First-principles data

cubic antiperovskite Ba₃SnO was studied in SOGGA, where its formation energy per atom equals -1.5 eV/atom.
MgCdSc4O2 [R-3m] (1 + 1 superlattice) was studied in DFT-HSE06, where its theoretical electronic band gap equals 0.0 eV.
Within DFT-r2SCAN, rhombohedral SrPt₂Ge [R-3m, #166] is found to have a volume of 22 A^3/atom.
CrB-type YGe was studied in optB88-vdW, where its volume equals 23 A^3/atom.